Computed values

crystal  space group  case  functional  remark  electron effective mass [electron masses]
orthorhombic stannous selenide  Pnma, #62  +0.5% uniaxial strain parallel to [100]  rev-vdW-DF2  doubtful: the k-points may have missed a band edge, or a crossing of bands  0.21
orthorhombic PbSi3C4  Amm2, #38  -  PBEsol  -  0.30
tetragonal Hf2ZrTiO8  P-42m, #111  -4.5% (001) biaxial strain, out-of-plane dimension fixed  PBE  -  2.16
rhombohedral Ga4AlAs5  R3m, #160  -  PBE  -  0.02
tetragonal Sc3GaAlN5  I4mm, #107  +1.5% isotropic strain within the (001) plane  PBEsol  doubtful: the gap is so narrow that the bands may be inverted  0.23
2H-AgGaO2  P63/mmc  -1.2% biaxial strain in the (0001) plane  PBE  -  0.30
monoclinic WMoO6  P2_1, #4  +2.25% uniaxial deformation along [100], cell otherwise fixed  PBEsol  doubtful: a control may not isolate what it is meant to, or may not be quite as described  0.45
tetragonal strontium lanthanum gallate (SrLaGaO4)  I4mm, #107  +1% uniaxial strain parallel to [110]  LDA  -  0.66
ScLuAl2O6  P-3m1  -  rSCAN  doubtful  0.43
ScAlO3 perovskite  Pnma  -3% uniaxial strain along [001]  PBEsol  doubtful: the differences between the cells may be largely numerical noise or rounding  2.55
orthorhombic Na2ClI  Amm2, #38  -  PW91  -  0.38
Al4PAs3  Amm2  -  PBEsol  -  0.30